{"formula": "Ru2Ni6Si3Ge", "sg": "Pm", "case": "+1% biaxial strain in the (100) plane, other dimensions held", "xc": "PBEsol", "density of states N(E) averaged over approximately EF ± 0.4 eV [states/eV per atom]": 0.629, "strain energy per atom [meV atom⁻¹]": 3.643, "average in-plane normal stress (+ tensile, − compressive) [GPa]": 4.950}
{"formula": "Fe₅CoGa₂", "sg": "Pbam, #55", "xc": "LDA (VWN)", "density of states N(E) averaged over approximately EF ± 0.4 eV [states/eV per atom]": 0.832, "electron spin polarization in an energy window around EF [%]": -54.74, "maximum local spin moment [μB]": 2.386}
{"formula": "CoAl₂SO₈", "sg": "Cmmm, #65", "case": "(001) plane strained biaxially by +1.6%, remaining dimensions unchanged", "xc": "PBEsol", "density of states N(E) averaged over approximately EF ± 0.4 eV [states/eV per atom]": 0.258, "electron spin polarization in an energy window around EF [%]": -58.18, "maximum local spin moment [μB]": 0.668, "average in-plane normal stress (+ tensile, − compressive) [GPa]": 6.865}
{"formula": "NbS₂", "sg": "P6₃/mmc, #194", "case": "initial space group P63/mmc", "xc": "LDA", "density of states N(E) averaged over approximately EF ± 0.4 eV [states/eV per atom]": 0.566}